Computed values

Within r2SCAN, Al-substituted GaN (P63mc, Ga-site dopant fraction 1.39%, dopant density 6.1×10²⁰ cm⁻³) (neutral dopants in a periodic supercell, undoped r2SCAN lattice parameters) (remark: not checked against measurements) is found to have an average linear lattice expansion if the cell were free to relax of -0.043 %, a c-axis lattice strain upon cell relaxation of -0.049 %, a relative change in lattice parameter perpendicular to c at zero stress of -0.040 %, a Δa/a per unit doping concentration of -0.70 Å^3 and a computed strain-induced band-gap shift (dopant lattice strain only) of 0.009 eV.
Within r2SCAN, GaAs (space group F-43m) doped with 3.4×10²⁰ cm⁻³ Zr occupying 1.56% of the Ga sublattice (neutral dopants in a periodic supercell, undoped r2SCAN lattice parameters) is found to have an average linear lattice expansion if the cell were free to relax of 0.178 % and a Δa/a per unit doping concentration of 5.19 Å^3.
Within r2SCAN, AlSb (space group F-43m) doped with 5.4×10²⁰ cm⁻³ Cd occupying 3.12% of the Al sublattice (ordered array of charge-neutral dopants, undoped lattice constants from r2SCAN+rVV10) (remark: not checked against measurements) is found to have an average linear lattice expansion if the cell were free to relax of 0.136 %, a Δa/a per unit doping concentration of 2.54 Å^3 and a computed strain-induced band-gap shift (dopant lattice strain only) of 0.006 eV.
Within r2SCAN, the P-4m2 phase of Si3Ge with arsenic substituted for 1.04% of its silicon atoms (3.8×10²⁰ dopants per cm³) (ordered (non-random) alloy, ordered array of neutral dopants, site adjacent to 2 Si and 2 Ge atoms, undoped-host r2SCAN cell, site point group C2v) (remark: not checked against measurements; another form is close in energy, and other methods may prefer it; rough, as the carriers share unlike valleys) is found to have an average linear lattice expansion if the cell were free to relax of 0.009 %, a c-axis lattice strain upon cell relaxation of 0.083 %, a relative change in lattice parameter perpendicular to c at zero stress of -0.029 %, a Δa/a per unit doping concentration of 0.23 Å^3 and a computed strain-induced band-gap shift (dopant lattice strain only) of -0.005 eV.
Within r2SCAN, F-43m 3C-SiC with Ti impurities filling 6.25% of the Si sites (N_Ti = 3.0×10²¹ cm⁻³) (neutral dopants in a periodic supercell, undoped r2SCAN lattice parameters) (remark: not checked against measurements) is found to have an average linear lattice expansion if the cell were free to relax of 0.551 %, a Δa/a per unit doping concentration of 1.82 Å^3 and a computed strain-induced band-gap shift (dopant lattice strain only) of 0.011 eV.
Pmc21 MgZnO2 doped with 1.3×10^21 cm^-3 Ga on Zn sites (6.25% substitution) (ordered alloy, neutral dopants in a periodic supercell, undoped r2SCAN lattice parameters) was studied in r2SCAN (remark: not checked against measurements), where its average linear lattice expansion if the cell were free to relax equals 0.156 %, its strain along the a lattice vector with the cell unconstrained equals 0.128 %, its Δb/b₀ on relaxing the cell equals 0.119 %, its c-axis lattice strain upon cell relaxation equals 0.221 %, its Δa/a per unit doping concentration equals 1.18 Å^3 and its computed strain-induced band-gap shift (dopant lattice strain only) equals -0.016 eV.
Within r2SCAN, As-substituted GaN (P63mc, N-site dopant fraction 1.39%, dopant density 6.1×10²⁰ cm⁻³) (neutral dopants in a periodic supercell, undoped r2SCAN lattice parameters) (remark: not checked against measurements) is found to have an average linear lattice expansion if the cell were free to relax of 0.346 %, a c-axis lattice strain upon cell relaxation of 0.379 %, a relative change in lattice parameter perpendicular to c at zero stress of 0.329 %, a Δa/a per unit doping concentration of 5.66 Å^3 and a computed strain-induced band-gap shift (dopant lattice strain only) of -0.071 eV.
Within r2SCAN, Si-doped BAs (F-43m, 3.12% of B sites substituted, 1.1×10²¹ cm⁻³) (neutral dopants in a periodic supercell, undoped r2SCAN lattice parameters) (remark: not checked against measurements) is found to have an average linear lattice expansion if the cell were free to relax of 0.498 %, a Δa/a per unit doping concentration of 4.36 Å^3 and a computed strain-induced band-gap shift (dopant lattice strain only) of 0.016 eV.